DFT results

We ran PBE0 on Cu4In2Al2S6TeSe (P1) (remark: doubtful: it includes the strain energy of another functional's geometry) and found that its energy of mixing from Cu2InAlS3Se and Cu2InAlS3Te in the P1 structure is 3.008 meV/atom.